Computed values

* Sc2OsAu [Fm-3m, No. 225]: G0W0@r2SCAN inelastic lifetime τ of 2 eV electrons in the G0W0 approximation 8.5 fs, G0W0 electron inelastic mean free path at 2 eV 2.5 nm, G0W0 electron inelastic mean free path at 5 eV 0.7 nm, hot-hole lifetime at 2 eV (G0W0) 9.4 fs, G0W0 hole inelastic mean free path at 2 eV 2.1 nm